At the r2SCAN meta-GGA level, CoSn on amorphous ZrO2 (remark: a learned potential made the glass; this method failed a lab check: effective work function on HfO₂) shows an effective work function of the metal on the dielectric of 4.30 eV. According to r2SCAN+rVV10, a Pb$_{3}$O$_{4}$ (100)/SrCN$_{2}$ (01$\bar{1}$2) stack has a work of separation of 0.629 J/m^2, a shortest interatomic distance across the interface of 2.39 angstrom and an interface dipole potential of 0.947 eV. At the r2SCAN+rVV10 level, an As$_{2}$O$_{5}$ (110)/rhombohedral Al$_{2}$O$_{3}$ (0001) stack, lattice match 2 shows a work of separation of 1.60 J/m^2, a shortest interatomic distance across the interface of 1.76 angstrom and an interface dipole potential of 1.68 eV. According to r2SCAN+rVV10, TiN(001) on TaN(001) (rock salt structure) has a Young–Dupré contact angle of 97.6 ° and an interfacial distance of 2.18 angstrom. At the r2SCAN+rVV10 with HSE06 band edges level, the Mo (100)/Cu$_{2}$MgSiS$_{4}$ (110) contact (remark: this method failed a lab check: a barrier's change between two metals on one substrate) shows a φ$_{Bn}$ of 1.54 eV and a φ$_{Bp}$ of 1.56 eV. At the r2SCAN+rVV10 level, a PtSe$_{2}$ (0001)/BiOF (001) stack shows a shortest interatomic distance across the interface of 2.99 angstrom and an interface dipole potential of -0.0626 eV. According to HSE06 + spin-orbit coupling, the MgZnO (Mg content 12.5%)/Mg$_{0.25}$Cd$_{0.25}$Zn$_{0.5}$O interface (substrate: Mg$_{0.125}$Zn$_{0.875}$O(0001)) has a conduction band offset ΔE$_{c}$ (positive if lower in Mg$_{0.125}$Zn$_{0.875}$O) of -0.418 eV, a calculated energy gap of Mg$_{0.125}$Zn$_{0.875}$O of 2.74 eV and a calculated energy gap of Mg$_{0.25}$Cd$_{0.25}$Zn$_{0.5}$O of 2.38 eV. According to r2SCAN+rVV10, a KNiF$_{3}$ (100)/BaSnO$_{3}$ (100) stack has a work of separation of 2.36 J/m^2, a shortest interatomic distance across the interface of 1.94 angstrom and an interface dipole potential of 1.57 eV. According to r2SCAN+rVV10 with HSE06 band edges, a film of LiRhO$_{2}$ (0001) on SrN$_{2}$O$_{6}$ (111) has a valence band offset ΔE$_{v}$ (positive if lower in SrN$_{2}$O$_{6}$) of 3.90 eV and a conduction band offset ΔE$_{c}$ (positive if lower in SrN$_{2}$O$_{6}$) of 1.51 eV. According to r2SCAN+rVV10 with HSE06 band edges, the 2D heterostructure ScOBr/GeI$_{2}$ (remark: this method failed a lab check: barrier for holes) has a valence band offset ΔE$_{v}$ (positive if lower in ScOBr) of 1.87 eV. According to r2SCAN+rVV10 with HSE06 band edges, the YSi (001)/Ca$_{3}$VN$_{3}$ (001) contact (remark: this method failed a lab check: a barrier's change between two metals on one substrate) has a φ$_{Bn}$ of 0.405 eV and a φ$_{Bp}$ of 1.50 eV. According to r2SCAN meta-GGA, the a-SiO$_{2}$–Nb$_{3}$W interface (remark: a learned potential made the glass) has an effective work function of the metal on the dielectric of 3.92 eV, a workfunction of the detached gate metal of 3.81 eV and a work per unit area to separate the interface without relaxation of 2.42 J/m^2.